DFT results

compound	system	theory	remark	result
H-terminated Si(110) (apart from the reaction site)	band of the Si-H stretch of SiH bonded to three Si (2 modes per cell) at the reacting site after the step SiH3CH3(g) → SiH2CH3* + H* (at two bonded surface atoms (bare Si and bare Si)), 1.3 nm² cell	rev-vdW-DF2	the product may have lower forms	average interatomic distance in the bonds that stretch 1.509 Å
(101) surface of α-cristobalite SiO2 with 4.9 Q³ silanols/nm²	band of the Si-O stretch of OH bonded to Si (mixed with the motion of the slab's own bonds; bend of OH bonded to Si; the highest in wavenumber of 3 such; one mode per cell) at the reacting site after the step O-H* + Si(nPr)(OMe)3 → O-Si(nPr)(OMe)2* + MeOH, 1.6 nm² cell	rev-vdW-DF2	the product may have lower forms	average interatomic distance in the bonds that stretch 1.619 Å
β-Si3N4(0001) with 6.0 NH2 and 6.0 NH per nm²	band of the symmetric N-H stretch of weakly hydrogen-bonded NH2 bonded to Si (the higher in wavenumber of 2 such; 3 modes per cell) at the reacting site after the step N-H* + MoCl5 → N-MoCl4* + HCl, 1.5 nm² cell	r²SCAN+rVV10	the product may have lower forms	average interatomic distance in the bonds that stretch 1.011 Å; Cartesian harmonic force constant k coupling the two atoms along their bond 42.0 eV/Å²; hydrogen-bond length from H to Cl or N 2.54 Å